[RPBE] boundary diffusion of Ga in fcc Rh along the Σ11 (113)[11̄0] symmetric tilt boundary (remark: the same calculation in r2SCAN missed its lab check): excess energy of Ga on a substitutional site over the most favorable Ga configuration there = 0.00 eV, ΔE(Ga_Rh–V_Rh) vs. the lowest-energy Ga configuration there = 1.29 eV, energy of the Ga interstitial/interstitialcy relative to the lowest-energy Ga configuration there = 2.52 eV